1. Cu adatom on Al-terminated θ-CuAl2(001), non-reconstructed surface, lowest-γ termination: RPBE + transition-state theory with r²SCAN vibrations (remark: the same calculation in r2SCAN missed its lab check on pure metals' adatoms) log10 of the defect's own diffusion coefficient in cm²/s at 300 °C -6.5, log10 of the surface mass-transport diffusivity δD in cm³/s at 100 °C (stoichiometric crystal) -22.2, log10 of the surface mass-transport diffusivity δD in cm³/s at 300 °C (stoichiometric crystal) -18.0, log10 of the surface mass-transport diffusivity δD in cm³/s at 400 °C (stoichiometric crystal) -16.9
2. reactant complex (RC) of the protolysis AlF3(g) + CH3OH(g) → Al(CH3O)F2(g) + HF(g), 2S+1 = 1: ωB97X-D3(BJ) Al-F distance (bond that the reaction breaks) 1.66 Å, Al-F Mayer bond order (bond that the reaction breaks) 1.07, H-O distance (bond that the reaction breaks) 0.97 Å, H-O Mayer bond order (bond that the reaction breaks) 0.93, Al-O distance (bond that the reaction forms) 1.91 Å, Al-O Mayer bond order (bond that the reaction forms) 0.55
3. CH2CHCH adsorbed on Mo(110) already carrying 9.1 O adatoms per square nanometre, lateral cell area: 1.75 nm²: optB88-vdW//rev-vdW-DF2 (remark: the same calculation in rev-vdW-DF2 missed its lab check on clean surfaces) formation energy (against CH4(g) and H2(g)) 2.63 eV
4. Ti2N (P42/mnm), interstitial Pt: RPBE on r²SCAN geometries (remark: not checked against measurements) solution energy (against bulk Pt) 3.52 eV
5. a-InGaZnO (In:Ga:Zn = 2:2:1), O atom (bonded to 2 In and 2 Ga; 3.33 Å from the defect) at interstitial H (charge +1; as a hydroxyl; nearest metals Ga at 2.4 Å, Ga at 2.4 Å, In at 2.9 Å, In at 3.1 Å and Ga at 3.1 Å): LAK on r²SCAN geometries (remark: such values missed their lab check; a learned potential made the glass) quadrupole coupling C_Q of ¹⁷O 4.08 MHz
6. HfSiO4 (I41/amd), vacancy of O next to interstitial H, charge 0, spin 1/2, about Cs symmetry, nucleus: Si with 4 O at 1.62 Å, 7.27 Å from the atom with the most spin: HSE06 (remark: this charge is never the stable one; the isotropic part lacks core polarization) isotropic ²⁹Si hyperfine coupling a -14.6 MHz, axial ²⁹Si hyperfine coupling b (A∥ = a + 2b) -0.76 MHz
7. the gas-phase reaction Si(CH3)3(NHSi(CH3)3) + Si(OH)(NH2)3 → Si(CH3)3(OSi(NH2)3) + Si(CH3)3(NH2), second reactant: a molecular model of a silanol on nitride; surface modeled: silicon nitride: ωB97X-D3(BJ) Si-N distance (reacting bond in the first reactant) 1.73 Å, Si-N Mayer bond order (reacting bond in the first reactant) 1.08, Hirshfeld charge on the Si at the reaction site in the first reactant 0.42 e, H-O distance (reacting bond in the second reactant) 0.96 Å, H-O Mayer bond order (reacting bond in the second reactant) 0.94
8. surface reaction CH3CH2CH2_ads → CH3CH2CH_ads + H_ads on NiSi(111), Ni/Si termination: r²SCAN+rVV10//rev-vdW-DF2 (remark: the same calculation in rev-vdW-DF2 missed its lab check; the barrier may be too low, as DFT didn't follow the whole path) activation barrier from the adsorbed reactant 1.35 eV
9. NH3 adsorbed on β-Si3N4(0001) with 6.0 NH2 and 6.0 NH per nm², coverage 0.67 per nm², intact: r²SCAN+rVV10 net Bader charge on the adsorbate -0.01 e, vacuum level shift on adsorption 0.07 eV
10. a Si dangling bond (backed by two Si and one O) near the interface of SiO2 on Si0.75Ge0.25(001) strained to Si, 0.8 Å into the Si0.75Ge0.25 from interface 2: r2SCAN (remark: one site in one model; the same calculation in HSE06 failed its lab check on Si and SiC) transition level above valence band of Si0.75Ge0.25 (+1/0) 0.06 eV
11. gaseous RuBr3, name: ruthenium tribromide: ωB97M-V//ωB97X-D3(BJ) (remark: not checked against measurements; a ground state's spin is unsure) adiabatic ionization energy 9.30 eV
12. MgO (#225), primary O recoil, T = 0 K, 184 atoms, CN = 6 (Mg), initial velocity along [0.59 -0.85 -1], 46° off the PKA→bonded neighbor vector, impact parameter b = 0.8 Å to Mg 3.5 Å ahead: r²SCAN molecular dynamics (remark: this method missed its lab check in oxides) threshold displacement energy (for any lasting damage) 34.2 eV, threshold displacement energy (for a Frenkel pair, not necessarily of the struck atom) 34.2 eV
13. pre-reaction complex of the gas-phase ligand exchange WO2Cl2 + Al(CH3)3 → WO2(CH3)Cl + Al(CH3)2Cl, 2S+1 = 1: ωB97X-D3(BJ) W-Cl distance (bond that the reaction breaks) 2.27 Å, W-Cl Mayer bond order (bond that the reaction breaks) 1.14, Al-C distance (bond that the reaction breaks) 2.10 Å, Al-C Mayer bond order (bond that the reaction breaks) 0.62, W-C distance (bond that the reaction forms) 2.51 Å, W-C Mayer bond order (bond that the reaction forms) 0.46
14. Pt (#225), one hydrogen atom captured by a single vacancy, H coordination: 3 Pt, incl. E_f(vacancy), H source: H2 gas: RPBE on rescaled r²SCAN geometries (remark: not checked against measurements; run without spin, though r2SCAN would give the crystal moments) solution energy (without zero-point energy) 0.67 eV, solution energy (with zero-point energy from r2SCAN) 0.71 eV
15. the reaction Al(CH3)Br* → AlBr* + CH3* on W(110): rev-vdW-DF2 (remark: this method puts whole depositions too far uphill; a bond is so stretched that an adsorbate may be little more than its pieces) reaction energy (each species adsorbed separately) -0.06 eV
16. InGaZnO4 quenched into the amorphous state at 3 K ps⁻¹, Zn atom (bonded to 4 O; 3.35 Å from the defect) at an O vacancy holding one H (charge +1; as H on metal; the missing O was bonded to 2 In and 1 Zn; nearest metals Zn at 2.1 Å, In at 2.1 Å, In at 2.1 Å, Ga at 3.0 Å and Zn at 3.5 Å): r2SCAN (remark: not checked against measurements; a learned potential made the glass; without the cell's charged background, about 0.2 eV higher per unit of positive charge; with the core hole its sign may differ) initial-state Zn 1s binding-energy shift (relative to its element's mean in the defect-free film) -0.08 eV, initial-state Zn 1s binding-energy shift (relative to the same atom without the defect) -0.14 eV